Simulation summary

According to r2SCAN+rVV10, Al-terminated γ-LiAlO2-type LiAlO2 (101) covered by Ag (111) (remark: this method failed a lab check: a work of adhesion's change between two substrates) has an ideal work of separation of 0.94 J/m², a work of adhesion (capped at twice the metal surface energy) of 0.94 J/m² and a contact angle of 104 degrees.

At the r2SCAN+rVV10 with HSE06 band edges level, P4mm PbTiO3(100) on F-43m GaP(110) shows a valence-band offset (film minus the substrate) of -0.77 eV and a conduction-band offset (film minus the substrate) of -0.12 eV.

According to HSE06 hybrid DFT, a SiC (110) [F-43m]/BP (110) heterostructure (remark: this method missed its lab check) has a conduction-band offset (film minus the substrate) of -1.36 eV.

According to HSE06 hybrid DFT, NiGe(101) film on Ge(111) substrate, La on the Ni site at the interface (1.79×10¹⁴ per cm²) (remark: another sort of site lies lower; a lone dopant may differ; an idealized interface; the same calculation in r2SCAN failed its lab check) has a ΔE (interface interstitial minus main interface site) of -0.34 eV, an energy for Ni-site substitution in the second NiGe atomic layer with respect to the main interfacial site of 0.00 eV and an energy at the Ni site in bulk NiGe relative to the main interface site of 3.41 eV.

At the r2SCAN+rVV10 with HSE06 band edges level, an AlInN2 (100) [wurtzite (11-20)]/K2Te (110) heterostructure shows a valence-band offset (film minus the substrate) of -0.43 eV and a conduction-band offset (film minus the substrate) of -0.70 eV.

According to r2SCAN+rVV10, O-terminated delafossite-type PtCoO2 (01−11) covered by RuAl (110) has an interfacial spacing d of 1.46 Å.

According to r2SCAN+rVV10, Yb3Si5 (10-10) on a TaSi2 (0001) substrate has an ideal work of separation of 2.96 J/m², a shortest film–substrate distance of 2.43 Å and a contact potential across the interface of -0.11 eV.

At the r2SCAN+rVV10 level, MnO2 (100) on a Cu2HgSiTe4 (110) substrate shows an ideal work of separation of 0.72 J/m², a shortest film–substrate distance of 1.83 Å and an interface dipole potential step ΔV of 1.92 eV.

According to r2SCAN+rVV10, FePt (101) on a MgSb2O6 (001) substrate has a shortest film–substrate distance of 1.80 Å and an interface dipole potential step ΔV of -1.03 eV.

According to r2SCAN+rVV10 with HSE06 band edges, antifluorite-type Na2O (111) covered by Na (110) has an n-type barrier height of 1.14 eV.

According to HSE06 hybrid DFT, Mg in place of Ga at the interface of Pt(110) on β-Ga2O3(100) (1.89×10¹⁴ per cm²) (remark: a lone dopant may differ; an idealized interface; the same calculation in r2SCAN failed its lab check on Si and Ge) has a dopant-induced shift of the electron Schottky barrier of 0.65 eV.

According to r2SCAN+rVV10, rhombohedral Al2O3 (0001) on a Nb (111) substrate (remark: this method missed its lab check) has a film k-value (static, out-of-plane) of 11.3.